Calculations on the O-O pair (interstitial O) in RuAl in Pm-3m (CsCl type structure, 108-site supercell, 2.83 Å apart, sharing no host neighbours, each O beside 2 Al) with r²SCAN yield a change in total relaxation volume on association of the two defects of 0.8 Å^3, a maximum displacement d_max of the host atoms of 0.31 Å, a Bader charge on O of -1.44 e and a shortest O-Al interatomic distance of 1.80 Å.
Calculations on the Mg-N pair (Mg on Cu's site and interstitial N) in Cu in Fm-3m (4.05 Å pair in a 108-site cell, 1 host atom common to both first shells, N–Cu coordination number 6) with r²SCAN yield a change in total relaxation volume on association of the two defects of 0.4 Å^3, a maximum displacement d_max of the host atoms of 0.15 Å, a Bader charge on Mg of 1.53 e, a shortest Mg-Cu interatomic distance of 2.53 Å, an off-centre shift of magnesium relative to its lattice site of 0.03 Å and a Bader charge on N of -1.21 e.
With r²SCAN, we obtain for the Mo-O pair (Mo on Al's site and interstitial O) in Al in Fm-3m (108-site cell, d_pair = 3.44 Å, 2 host neighbors in common, CN(O–Al) = 4) a change in total relaxation volume on association of the two defects of 0.8 Å^3, a maximum displacement d_max of the host atoms of 0.18 Å, a Bader charge on Mo of -2.15 e, a shortest Mo-Al interatomic distance of 2.74 Å, an off-centre shift of molybdenum relative to its lattice site of 0.06 Å and a Bader charge on O of -1.86 e.
Calculations on the Al-Al pair (Al on Ir's site) in Ir in Fm-3m (separated by 3.83 Å, their lattice sites by 3.85 Å, 4 host atoms adjacent to both, 108-site supercell) with r²SCAN yield a change in total relaxation volume on association of the two defects of 0.1 Å^3, a maximum displacement d_max of the host atoms of 0.01 Å, a Bader charge on Al of 2.24 e, a shortest Al-Ir interatomic distance of 2.71 Å and an off-centre shift of aluminum relative to its lattice site of 0.01 Å.
With r²SCAN, we obtain for the Ti-C pair (Ti on Al's site and interstitial C) in CuAl2 in I4/mcm (θ phase structure, 96-site supercell, 2.01 Å apart, sharing 2 host neighbours, C beside 2 Al and 2 Cu) a change in total relaxation volume on association of the two defects of -1.7 Å^3, a maximum displacement d_max of the host atoms of 0.48 Å, a Bader charge on Ti of 1.22 e, a shortest Ti-Al interatomic distance of 2.73 Å, an off-centre shift of titanium relative to its lattice site of 0.44 Å and a Bader charge on C of -2.33 e.
With r²SCAN, we obtain for the H-H pair (interstitial H) in Ru in P63/mmc (supercell of 96 sites, d(H–H) = 5.16 Å, no host neighbors in common, CN(H–Ru) = 6 each) a change in total relaxation volume on association of the two defects of -0.1 Å^3, a maximum displacement d_max of the host atoms of 0.04 Å, a Bader charge on H of -0.20 e and a shortest H-Ru interatomic distance of 1.93 Å.
With r²SCAN, we obtain for the H-N pair (interstitial H and interstitial N) in Mo in Im-3m (cell with 108 lattice sites, solute–solute distance 3.56 Å, 1 bridging host atom, H 4-fold and N 6-fold coordinated to Mo) a change in total relaxation volume on association of the two defects of -0.1 Å^3, a maximum displacement d_max of the host atoms of 0.37 Å, a Bader charge on H of -0.52 e, a shortest H-Mo interatomic distance of 1.82 Å, a Bader charge on N of -1.51 e and a shortest N-Mo interatomic distance of 1.94 Å.